{"formula": "wurtzite AlN with Y on 33.3% of the cation sites", "case": "(0001) film at 0% biaxial strain, one quasi-random Al32Y16N48 cell, uniform polarization reversal through the layered hexagonal structure", "xc": "r²SCAN+rVV10", "spontaneous polarization (half the charge switched along c) [μC/cm²]": 105.7, "mean travel of the anions relative to the cations [Å]": 1.105, "effective charge of an anion over its travel [e]": -2.99}
{"formula": "wurtzite AlN with Ga on 12.5% of the cation sites and Gd on 12.5% of the cation sites", "case": "stress-free, one quasi-random Al36Ga6Gd6N48 cell, uniform polarization reversal through the layered hexagonal structure", "xc": "r2SCAN", "spontaneous polarization (half the charge switched along c) [μC/cm²]": 125.3}